## Ga6P5As (space group P3m1)
r²SCAN+rVV10 results
remark: doubtful: it includes the strain energy of another functional's geometry
formation energy per atom: -0.5 eV atom⁻¹

## hexagonal PbS (space group P6_3mc, no. 186)
vdW-DF2 results
formation energy per atom: -0.8 eV atom⁻¹
experiment: PbS (Fm-3m): formation enthalpy -100.4 kJ/mol (298 K)

## HfZrO4 (space group Pc)
DFT (PBEsol) results
formation energy per atom: -3.6 eV atom⁻¹

## monoclinic In2Sb2SeTe5 (space group Pm, no. 6)
r²SCAN+D3(BJ) results
remark: doubtful: it includes the strain energy of another functional's geometry
formation energy per atom: -0.3 eV atom⁻¹

## rhombohedral ScSb3Se4Te2 (space group R3m, no. 160)
DFT-LDA results
remark: doubtful: it includes the strain energy of another functional's geometry
formation energy per atom: -0.6 eV atom⁻¹

## AgSi3 (space group P63/mmc)
MACE-MPA-0 (machine-learned potential) results
formation energy per atom: 0.5 eV atom⁻¹

## tetragonal Cr3MnGaAl (space group P4mm, no. 99)
DFT (PBEsol) results
formation energy per atom: -0.1 eV atom⁻¹

## rhombohedral Ga7AlP2As6 (space group R3, no. 146)
r²SCAN+D3(BJ) results
formation energy per atom: -0.3 eV atom⁻¹